DFT results

We ran r2SCAN on orthorhombic CoLa$_{3}$O$_{8}$Sn in Cmcm and found that its net magnetic moment is 0.00 μB per atom.
We ran PW91 on orthorhombic AgCo in Cmmm and found that its net magnetic moment is 0.83 μB per atom.
We ran PBEsol on rhombohedral CrO$_{3}$V in R3c (+0.5% isotropic strain within the (0001) plane) and found that its net magnetic moment is 0.20 μB per atom.
Experimentally, unstrained LaTiO3 (phase not stated) has a saturation moment per atom of 0.0014 μB (4.2 K, weak ferromagnet). When trigonal lanthanum titanium trioxide in P3m1 (lattice parameters set to LaLuO$_{3}$ values) is calculated with PBE, the net magnetic moment is 0.20 μB per atom.
We ran PBE on orthorhombic AsLiO$_{5}$V in Pnma (-0.75% uniaxial strain parallel to [100]) and found that its net magnetic moment is 0.12 μB per atom.
When trigonal CoMg$_{2}$ in P$\bar{3}$m1 is calculated with WC, the net magnetic moment is 0.40 μB per atom.
We ran r2SCAN on triclinic CdNiO$_{6}$V$_{2}$ in P1 and found that its net magnetic moment is 0.40 μB per atom.
When cubic tetranickel nitride in Pm$\bar{3}$m is calculated with PBE, the net magnetic moment is 0.31 μB per atom.
When WMo2ReS8 in P3m1 ((0001) biaxial strain, ε_∥ = +2.25%, ε_⊥ = 0) is calculated with PBE+D3(BJ), the net magnetic moment is 0.04 μB per atom.
We ran RPBE on orthorhombic Ni$_{5}$PdSn$_{2}$ in Pmm2 (lattice parameters set to PdAg$_{5}$Sn$_{2}$ values) and found that its net magnetic moment is 0.17 μB per atom.
When trigonal CoMn$_{2}$O$_{3}$ in P$\bar{3}$m1 is calculated with HSE06, the net magnetic moment is 0.00 μB per atom.
We ran LDA on Co2PdNi3 in P3m1 (-1.5% biaxial strain in the (0001) plane) and found that its net magnetic moment is 0.91 μB per atom.
We ran PBE on tetragonal Hf$_{4}$Mn$_{4}$P$_{7}$ in I4/mmm and found that its net magnetic moment is 0.27 μB per atom.
When CoFe (Pm-3m) is measured, the saturation moment per atom is 2.5 μB (0 K). We ran revPBE on cubic CoFe in Pm$\bar{3}$m and found that its net magnetic moment is 2.28 μB per atom.
Experimentally, SrRuO3 (Pnma) has a saturation moment per atom of 0.32 μB. When cubic SRO in Pm$\bar{3}$m is calculated with PBEsol, the net magnetic moment is 0.29 μB per atom.
We ran LAK on Nd2NiO4 in I4/mmm and found that its net magnetic moment is 0.86 μB per atom.
We ran r2SCAN on orthorhombic Br$_{4}$CoCr in Cmmm (P = 6 GPa) and found that its net magnetic moment is 0.17 μB per atom.
We ran optB88-vdW on monoclinic C$_{6}$CrHf$_{2}$Ta$_{3}$ in Cm and found that its net magnetic moment is 0.16 μB per atom.
We ran LDA on tetragonal CrMnSe$_{2}$ in P4/mmm and found that its net magnetic moment is 1.90 μB per atom.
We ran LAK on orthorhombic FeMn$_{2}$Ni$_{3}$ in Pmmm and found that its net magnetic moment is 1.96 μB per atom.
We ran LDA on HfCoNiSi2 in I-4m2 (+3% uniaxial strain along [001]) and found that its net magnetic moment is 0.00 μB per atom.
When tetragonal AuMn$_{4}$Zn$_{3}$ in P4/mmm (+1% axial strain along [100] at fixed cross-section) is calculated with LDA (VWN), the net magnetic moment is 1.68 μB per atom.
We ran HSEsol on tetragonal AsClMn$_{2}$ in P4mm (+2.4% isotropic strain within the (001) plane) and found that its net magnetic moment is 0.00 μB per atom.
When Sc2Ni5B4 in Pbam is calculated with PBE, the net magnetic moment is 0.00 μB per atom.